Calculated properties

TeO2 (space group #14) by r2SCAN+rVV10 → magnetization M 0.00 μ_B/atom
GeOF2 (space group #36) by r2SCAN+rVV10 → V/N 10.7 Å³ per atom
Ni2K2Br3Cl3 (space group #194) by r2SCAN+rVV10 → magnetization M 0.00 μ_B/atom
FeAgO3 (space group #167) by r2SCAN → enthalpy of formation -0.73 eV per atom
Ba2BiSbO6 (space group R-3), no spin by r2SCAN+rVV10 → ρ 7.49 g/cm3, atomisation energy per atom 5.00 eV per atom
(CH6N3)(BF4) (space group R3m) by diffusion Monte Carlo on cohesion (with LDA's fixed nodes, against r2SCAN+rVV10) → ΔE_coh (DMC − DFT) 0.01 eV per atom
GaCr6Ge (space group #200) by r2SCAN → V/N 13.1 Å³ per atom
orthorhombic PbCsBr3 (space group #62), gap: HSE06, wavelength: 589, thickness: 500 by r2SCAN+rVV10 → calculated EP at the smallest direct gap 0.00 eV